hexagonal CdCaGe (space group P-62m, No. 189) was studied in DFT (r2SCAN), where its transmittance of daylight through a film 10 nm thick equals 15 %, its plasmonic quality −ε1/ε2 at 300 nm equals 0.6319, its reflectance at 300 nm equals 58 % and its contrast of the reflectance between polarisations at 300 nm equals 4 points.